Bi2Se3O10 (space group C2/c), substitutional Mn impurity at the Se site (3-fold site), 1 in every 6 substituted; SCAN+rVV10; total magnetic moment per cell 3 Bohr magnetons; largest atomic spin magnetic moment 2.610 Bohr magnetons
Ca2NiWO6 (calcium nickel tungsten oxide) (space group P21/c), substitutional Mn impurity at the Ni site, 1 in every 4 substituted; optPBE-vdW (remark: doubtful: the moment doesn't fit the electron count, so bands are partly filled on this k-mesh); total magnetic moment per cell 10.86 Bohr magnetons; largest atomic spin magnetic moment 4.271 Bohr magnetons
SrSnO3 (strontium tin oxide) (space group Imma), substitutional C impurity at the O site (3-fold site), 1 in every 18 substituted; r2SCAN+D3(BJ); total magnetic moment per cell 2 Bohr magnetons; largest atomic spin magnetic moment 1.243 Bohr magnetons
ZrIr2Ni intermetallic (space group P4/mmm), substitutional Fe impurity at the Ni site, 1 in every 8 substituted; PBEsol (remark: doubtful); total magnetic moment per cell 1.061 Bohr magnetons
TiSn3S8 (titanium tin sulfide) (space group P3m1), substitutional As impurity at the S site (site 6 of 8), 1 in every 24 substituted; rVV10 (remark: doubtful: the moment doesn't fit the electron count, so bands are partly filled on this k-mesh); total magnetic moment per cell 0.750 Bohr magnetons; largest atomic spin magnetic moment 0.198 Bohr magnetons
hexagonal InGaO3 (space group P63/mmc), Pd substituting for In, 1 in 8; PBEsol; total magnetic moment per cell 0.938 Bohr magnetons; largest atomic spin magnetic moment 0.509 Bohr magnetons
LuO2 (lutetium oxide) (space group C2/m), substitutional Ti impurity at the Lu site, 1 in every 8 substituted; SCAN+rVV10; total magnetic moment per cell 1 Bohr magnetons; largest atomic spin magnetic moment 0.248 Bohr magnetons
Sr2CN2F2 (space group P-3m1), substitutional S impurity at the F site, 1 in every 8 substituted; PBEsol; total magnetic moment per cell 1 Bohr magnetons; largest atomic spin magnetic moment 0.353 Bohr magnetons
Al3B5N5P3 (space group Cm), neutral missing Al atom (site 3 of 3), 32-atom host supercell; r2SCAN-L (remark: doubtful); total magnetic moment per cell 1.033 Bohr magnetons
Fr3K2AgSb2 (francium potassium silver antimonide) (space group R-3m), neutral Sb-on-Ag antisite, 32-atom host supercell; AK13; total magnetic moment per cell 2 Bohr magnetons; largest atomic spin magnetic moment 0.337 Bohr magnetons
2H-YCuO2 (space group P63/mmc), substitutional Hg impurity at the Cu site, 1 in every 8 substituted; r2SCAN; total magnetic moment per cell 1 Bohr magnetons; largest atomic spin magnetic moment 0.197 Bohr magnetons
zinc-blende AlAs (space group F-43m), neutral Al-on-As antisite, 32-atom cell; r2SCAN; total magnetic moment per cell 2 Bohr magnetons; largest atomic spin magnetic moment 0.171 Bohr magnetons
TlCr5Se8 (thallium chromium selenide) (space group C2/m), neutral missing Se atom (site 4 of 4), 28-atom host supercell; r2SCAN+rVV10; total magnetic moment per cell 32 Bohr magnetons; largest atomic spin magnetic moment 3.515 Bohr magnetons
Heusler FeCo2Ge (space group Fm-3m), Rh substituting for Co, 1 in 16; rMS-RPBEl; total magnetic moment per cell 47.52 Bohr magnetons; largest atomic spin magnetic moment 3.071 Bohr magnetons
CdMnBr4 (cadmium manganese bromide) (space group R-3m), substitutional Ga impurity at the Mn site, 1 in every 4 substituted; LDA (remark: doubtful: the moment doesn't fit the electron count, so bands are partly filled on this k-mesh); total magnetic moment per cell 14.22 Bohr magnetons; largest atomic spin magnetic moment 4.291 Bohr magnetons
KRhTe2 (potassium rhodium telluride) (space group R3m), substitutional Sn impurity at the Rh site, 1 in every 7 substituted; MS0; total magnetic moment per cell 0.998 Bohr magnetons; largest atomic spin magnetic moment 0.127 Bohr magnetons
GaAl2N3 (gallium aluminum nitride) (space group I-4m2), neutral Ga-on-N antisite (next to 2 Al and 2 Ga), 54-atom host supercell; HLE16; total magnetic moment per cell 1.999 Bohr magnetons; largest atomic spin magnetic moment 0.636 Bohr magnetons
InGaZnO4 (indium gallium zinc oxide) (space group R3m), substitutional Se impurity at the Ga site, 1 in every 4 substituted; TM; total magnetic moment per cell 0.999 Bohr magnetons; largest atomic spin magnetic moment 0.405 Bohr magnetons
SnZrBr6 (space group R-3), Se substituting for Br, 1 in 24; r2SCAN; total magnetic moment per cell 1 Bohr magnetons; largest atomic spin magnetic moment 0.312 Bohr magnetons
Sn3PtS7Te (space group R3m), substitutional Nb impurity at the Pt site, 1 in every 4 substituted; SOGGA (remark: doubtful); total magnetic moment per cell 0.498 Bohr magnetons; largest atomic spin magnetic moment 0.254 Bohr magnetons
C40 CrSi2 (space group P6222), substitutional Y impurity at the Cr site, x_Y = 11.1%; LDA (remark: doubtful: the moment doesn't fit the electron count, so bands are partly filled on this k-mesh); total magnetic moment per cell 0.558 Bohr magnetons; largest atomic spin magnetic moment 0.121 Bohr magnetons
zincblende InAs, neutral missing As atom, 32-atom host supercell; vdW-DF-C09 (remark: doubtful); total magnetic moment per cell 0.000 Bohr magnetons; largest atomic spin magnetic moment 0.000 Bohr magnetons
I (space group P2/c), neutral interstitial H atom, 32-atom host supercell; MS1; total magnetic moment per cell 1 Bohr magnetons; largest atomic spin magnetic moment 0.228 Bohr magnetons
wolframite-type GaTaO4 (space group P2/c), substitutional Fe impurity at the Ga site, 1 in every 4 substituted; BEEF-vdW; total magnetic moment per cell 5 Bohr magnetons; largest atomic spin magnetic moment 3.998 Bohr magnetons